Within r2SCAN, double half-Heusler Ti2Ni2InSb is found to have a highest phonon frequency of 286 cm-1, a highest longitudinal phonon frequency at gamma of 286 cm-1, a mean phonon frequency of 194 cm-1, a Debye temperature of the mean phonon frequency of 373 K, a widest phonon gap of 29 cm-1 and a zero point energy of 36.1 meV/atom.
SrCa2BN3 (space group P4/mmm) was studied in r2SCAN, where its highest phonon frequency equals 1759 cm-1 and its highest longitudinal phonon frequency at gamma equals 1758 cm-1.
SrTi4(AsO4)6 (space group R-3) was studied in r2SCAN, where its highest phonon frequency equals 1031 cm-1, its highest longitudinal phonon frequency at gamma equals 1031 cm-1, its mean phonon frequency equals 411 cm-1, its Debye temperature of the mean phonon frequency equals 789 K, its widest phonon gap equals 241 cm-1 and its zero point energy equals 76.5 meV/atom.
Cu(NO3)2 (space group P-1) was studied in r2SCAN+rVV10, where its highest phonon frequency equals 1528 cm-1, its highest longitudinal phonon frequency at gamma equals 1524 cm-1, its mean phonon frequency equals 565 cm-1, its Debye temperature of the mean phonon frequency equals 1083 K, its widest phonon gap equals 332 cm-1 and its zero point energy equals 105.0 meV/atom.
Within r2SCAN+rVV10, Ag2HgGeTe2Se2 (space group C2) (remark: may be too low, without LO-TO splitting) is found to have a highest phonon frequency of 271 cm-1.
Within r2SCAN, Ca2AuN (space group Cmcm) (remark: may be too low, without LO-TO splitting) is found to have a highest phonon frequency of 481 cm-1.
GdCuO2 (space group R-3m) was studied in r2SCAN, where its highest phonon frequency equals 726 cm-1, its highest longitudinal phonon frequency at gamma equals 696 cm-1, its mean phonon frequency equals 284 cm-1, its Debye temperature of the mean phonon frequency equals 545 K, its widest phonon gap equals 145 cm-1 and its zero point energy equals 52.8 meV/atom.
Within r2SCAN, ordered Hf0.5Zr0.5C (space group P4/mmm) is found to have a highest phonon frequency of 695 cm-1, a mean phonon frequency of 367 cm-1, a Debye temperature of the mean phonon frequency of 705 K, a widest phonon gap of 93 cm-1, a zero point energy of 68.3 meV/atom and an isochoric specific heat at 298 K of 0.256 J/(g K).
C6H18Cl4MnN2 (space group P21/c) was studied in r2SCAN+rVV10 (remark: has imaginary modes), where its highest phonon frequency equals 3290 cm-1 and its highest longitudinal phonon frequency at gamma equals 3290 cm-1.
Ca6HfS8 (space group Fm-3m) was studied in r2SCAN, where its highest phonon frequency equals 347 cm-1, its highest longitudinal phonon frequency at gamma equals 347 cm-1, its mean phonon frequency equals 204 cm-1, its Debye temperature of the mean phonon frequency equals 391 K, its widest phonon gap equals 0 cm-1 and its zero point energy equals 37.9 meV/atom.
Within r2SCAN, GaV4S8 (space group F-43m) is found to have a highest phonon frequency of 463 cm-1, a mean phonon frequency of 254 cm-1, a Debye temperature of the mean phonon frequency of 488 K, a widest phonon gap of 34 cm-1, a zero point energy of 47.3 meV/atom and an isochoric specific heat at 298 K of 0.533 J/(g K).
Within r2SCAN, AgZnAsS3 (space group Cc) is found to have a highest phonon frequency of 392 cm-1, a highest longitudinal phonon frequency at gamma of 392 cm-1, a mean phonon frequency of 184 cm-1, a Debye temperature of the mean phonon frequency of 353 K, a widest phonon gap of 24 cm-1 and a zero point energy of 34.2 meV/atom.
Within r2SCAN, Ag3TaS4 (space group Pmn2_1) is found to have a highest phonon frequency of 431 cm-1, a highest longitudinal phonon frequency at gamma of 431 cm-1, a mean phonon frequency of 168 cm-1, a Debye temperature of the mean phonon frequency of 322 K, a widest phonon gap of 135 cm-1 and a zero point energy of 31.2 meV/atom.
Fe3Ge2O8 (space group P2_1/c) was studied in r2SCAN+U, where its highest phonon frequency equals 856 cm-1, its highest longitudinal phonon frequency at gamma equals 853 cm-1, its mean phonon frequency equals 385 cm-1, its Debye temperature of the mean phonon frequency equals 738 K, its widest phonon gap equals 45 cm-1 and its zero point energy equals 71.6 meV/atom.
Within r2SCAN, Ca2B2O5 (space group P212121) is found to have a highest phonon frequency of 1481 cm-1, a highest longitudinal phonon frequency at gamma of 1481 cm-1, a mean phonon frequency of 524 cm-1, a Debye temperature of the mean phonon frequency of 1005 K, a widest phonon gap of 176 cm-1 and a zero point energy of 97.5 meV/atom.
Within r2SCAN+U, orthorhombic GdMn2O5 is found to have a highest phonon frequency of 714 cm-1, a highest longitudinal phonon frequency at gamma of 708 cm-1, a mean phonon frequency of 383 cm-1, a Debye temperature of the mean phonon frequency of 734 K, a widest phonon gap of 0 cm-1 and a zero point energy of 71.1 meV/atom.